Simulation summary

Si2N2O (space group Cmc21), interstitial Pd, in the lowest form on its migration path by DFT (r2SCAN) (remark: a rival form or path lies close; not checked against measurements) => relaxation volume (charge +1, Fermi level at the valence band top) 0.7 Å³, relaxation volume (charge +1, Fermi level at the conduction band bottom) 11.4 Å³
4H-SiC (space group P6_3mc), complex of a Ga-on-Si substitution and an interstitial O atom, in its lowest form at each charge by DFT (r2SCAN) (remark: the pair may not be bound; not checked against measurements) => relaxation volume (charge -1, Fermi level at the valence band top) 14.7 Å³, relaxation volume (charge -1, Fermi level at the conduction band bottom) 14.3 Å³, slope of the formation energy with tensile biaxial strain in the (001) plane (charge -1, Fermi level at the valence band top) -449 meV/%, slope of the formation energy with tensile strain under uniaxial stress along [100] (charge -1, Fermi level at the valence band top, minimum over orientations) -246 meV/%, slope of the formation energy with tensile strain under uniaxial stress along [100] (charge -1, Fermi level at the valence band top, maximum over orientations) -47 meV/%
zinc-blende ZnS (space group F-43m), interstitial Si, in the lowest form on its migration path by DFT (PBEsol) (remark: a rival form or path lies close; not checked against measurements) => relaxation volume (charge 0) 26.3 Å³
α-quartz SiO2, complex of an Al-on-Si substitution and a S-on-O substitution, in its lowest form at each charge by DD-r2SCAN (remark: not checked against measurements) => relaxation volume (charge -1, Fermi level at the valence band top) 31.3 Å³, relaxation volume (charge -1, Fermi level at the conduction band bottom) 10.6 Å³, slope of the formation energy with tensile biaxial strain in the (001) plane (charge -1, Fermi level at the valence band top) -139 meV/%, slope of the formation energy with tensile strain under uniaxial stress along [100] (charge -1, Fermi level at the valence band top, minimum over orientations) -91 meV/%, slope of the formation energy with tensile strain under uniaxial stress along [100] (charge -1, Fermi level at the valence band top, maximum over orientations) -28 meV/%
θ-TaN (space group P-6m2), complex of a P-on-N substitution and a missing N atom, in the lowest form on its migration path by DFT (r2SCAN) (remark: a rival form or path lies close; not checked against measurements) => relaxation volume 10.6 Å³
beta-Ga2O3 (space group C2/m), Fe on Ga's site next to Zr on Ga's site, in its lowest form at each charge by DD-r2SCAN (remark: not checked against measurements) => relaxation volume (charge +1, Fermi level at the valence band top) 10.5 Å³, relaxation volume (charge +1, Fermi level at the conduction band bottom) 17.6 Å³
alpha-GaN, complex of a Mn-on-Ga substitution and an interstitial Be atom, in its lowest form at each charge by DFT (r2SCAN) (remark: not checked against measurements) => relaxation volume (charge +2, Fermi level at the valence band top) 8.9 Å³, relaxation volume (charge +2, Fermi level at the conduction band bottom) 20.4 Å³, slope of the formation energy with tensile biaxial strain in the (001) plane (charge +2, Fermi level at the valence band top) -232 meV/%, slope of the formation energy with tensile strain under uniaxial stress along [100] (charge +2, Fermi level at the valence band top, minimum over orientations) -80 meV/%, slope of the formation energy with tensile strain under uniaxial stress along [100] (charge +2, Fermi level at the valence band top, maximum over orientations) -78 meV/%
zinc-blende InP (space group F-43m), interstitial Pt, in the lowest form on its migration path by DFT (PBEsol) (remark: the same calculation in r2SCAN missed its lab check) => relaxation volume (charge 0) 12.5 Å³
trigonal Al3Pd2 (space group P-3m1), O at a vacancy of Pd near Pd on Al's site, replacing one 2d Al atom by DFT (r2SCAN) => relaxation volume (180-site supercell) -6.1 Å³, distance from the defect atom to the nearest Al atom 1.89 Å, Bader charge of the O defect atom -1.86 e
baddeleyite-type HfO2, complex of a Ti-on-Hf substitution and a missing O atom, in its lowest form at each charge by DFT (r2SCAN) (remark: not checked against measurements) => relaxation volume (charge 0) -3.2 Å³
anatase TiO2 (space group I41/amd), Mg on Ti's site next to Y on Ti's site, in its lowest form at each charge by DD-r2SCAN (remark: not checked against measurements) => relaxation volume (charge -1, Fermi level at the valence band top) 20.2 Å³, relaxation volume (charge -1, Fermi level at the conduction band bottom) 20.5 Å³, slope of the formation energy with tensile biaxial strain in the (001) plane (charge -1, Fermi level at the valence band top) -176 meV/%, slope of the formation energy with tensile strain under uniaxial stress along [100] (charge -1, Fermi level at the valence band top, minimum over orientations) -87 meV/%, slope of the formation energy with tensile strain under uniaxial stress along [100] (charge -1, Fermi level at the valence band top, maximum over orientations) -54 meV/%
cubic Cu2O (space group Pn-3m), interstitial Ni atom, in the lowest form on its migration path by DFT (r2SCAN) (remark: a rival form or path lies close; not checked against measurements) => relaxation volume (charge 0) 2.3 Å³
theta-Al2O3, complex of a S-on-O substitution and a missing O atom, in the lowest form on its migration path by DFT (r2SCAN) (remark: a rival form or path lies close; not checked against measurements) => relaxation volume (charge +2, Fermi level at the valence band top) 15.9 Å³, relaxation volume (charge +2, Fermi level at the conduction band bottom) 30.3 Å³
rhombohedral LaAlO3 (space group R-3c), Sr on La's site next to interstitial H, in its lowest form at each charge by HSEsol (remark: rough, as the host's stress is far from linear; the pair may not be bound; not checked against measurements) => relaxation volume (charge -2, Fermi level at the valence band top) 6.6 Å³, relaxation volume (charge -2, Fermi level at the conduction band bottom) 10.2 Å³, slope of the formation energy with tensile biaxial strain in the (001) plane (charge -2, Fermi level at the valence band top) -41 meV/%, slope of the formation energy with tensile strain under uniaxial stress along [100] (charge -2, Fermi level at the valence band top, minimum over orientations) -162 meV/%, slope of the formation energy with tensile strain under uniaxial stress along [100] (charge -2, Fermi level at the valence band top, maximum over orientations) 88 meV/%
cubic Y2O3 (space group Ia-3), Zr on Y's site next to Zr on Y's site, in its lowest form at each charge by hybrid DFT (HSE06) (remark: not checked against measurements) => relaxation volume (charge -1, Fermi level at the valence band top) -5.2 Å³, relaxation volume (charge -1, Fermi level at the conduction band bottom) -9.9 Å³
zinc-blende CdTe (space group F-43m), complex of a missing Te atom and an interstitial H atom, in its lowest form at each charge by DD-r2SCAN (remark: the pair may not be bound; not checked against measurements) => relaxation volume (charge +3, Fermi level at the valence band top) 60.8 Å³, relaxation volume (charge +3, Fermi level at the conduction band bottom) 100.7 Å³, slope of the formation energy with tensile biaxial strain in the (001) plane (charge +3, Fermi level at the valence band top, minimum over orientations) -111 meV/%, slope of the formation energy with tensile biaxial strain in the (001) plane (charge +3, Fermi level at the valence band top, maximum over orientations) -92 meV/%, slope of the formation energy with tensile strain under uniaxial stress along [110] (charge +3, Fermi level at the valence band top, minimum over orientations) -58 meV/%, slope of the formation energy with tensile strain under uniaxial stress along [110] (charge +3, Fermi level at the valence band top, maximum over orientations) -40 meV/%